First-principles data

N-vacancy defect near the interface between Al₂O₃ and Al₀.₂₅Ga₀.₇₅N(0001), d = 6.1 Å from interface 2 into Al₀.₂₅Ga₀.₇₅N, (0001̄) N-face of Al₀.₂₅Ga₀.₇₅N abutting Al₂O₃, NN: 4 Ga by HSE06 (remark: one site in one model; a metastable level; not converged with the cell's size; this method missed its lab check) => transition level above valence band of Al0.25Ga0.75N (+3/+2) 0.99 eV, transition level below conduction band of Al0.25Ga0.75N (+3/+2) 2.72 eV, transition level above valence band of amorphous Al2O3 (+3/+2) 2.04 eV, transition level below conduction band of amorphous Al2O3 (+3/+2) 3.39 eV
Al vacancy near the interface of SiO₂ on the polar faces of Al₀.₂₅Ga₀.₇₅N, d = 5.8 Å from interface 1 on the Al₀.₂₅Ga₀.₇₅N side, metal-polar Al₀.₂₅Ga₀.₇₅N (0001) contacting SiO₂, 4×N coordination by HISS (remark: one site in one model; a metastable level in HSE06; the defect moves or rebonds away from this site; not converged with the cell's size; an unsure charge correction; the same calculation in HSE06 missed its lab check) => transition level above valence band of Al0.25Ga0.75N (+3/+2) 1.66 eV
N dangling bond (backed by two Si) with added F near the interface of Si₃N₄ on the polar faces of Al₀.₂₅Ga₀.₇₅N, a-Si₃N₄/Al₀.₂₅Ga₀.₇₅N(0001̄) N-face, interface 2, 1.8 Å into the a-Si₃N₄ by r2SCAN (remark: one site in one model; one charge is only metastable; the glass itself may hold the carrier; a lower structure may be missing; a nearby site is lower; a lower state of another sort isn't counted; the same calculation in HSE06 missed its lab check) => transition level above valence band of Al0.25Ga0.75N (0/-1) 3.38 eV
Ga vacancy (V_Ga) near the heterojunction of pseudomorphic Al₀.₂₅Ga₀.₇₅N with GaN(0001), 4.2 Å deep in GaN from interface 2, the N-polar (0001̄) face of GaN in contact with Al₀.₂₅Ga₀.₇₅N, 4-fold N coordinated by HSE06 (remark: one site in one model; this method missed its lab check) => transition level above valence band of Al0.25Ga0.75N (-1/-2) 1.99 eV, transition level below conduction band of Al0.25Ga0.75N (-1/-2) 1.73 eV, transition level above valence band of GaN (-2/-3) 2.23 eV, transition level below conduction band of GaN (-2/-3) 0.98 eV, transition level above valence band of Al0.25Ga0.75N (-2/-3) 2.40 eV, transition level below conduction band of Al0.25Ga0.75N (-2/-3) 1.31 eV